Calculated properties

formula & space group & system & theory & vibrational energy ħω of Ar in the fixed host (lowest of three modes) [meV] & vibrational energy ħω of Ar in the fixed host (middle of three modes) [meV] & vibrational energy ħω of Ar in the fixed host (highest of three modes) [meV] \\
\hline
Al3Sc & Pm-3m & Ar trapped at a vacancy of Al, Ar next to 4 Sc and 8 Al & r²SCAN & 15 & 15 & 20 \\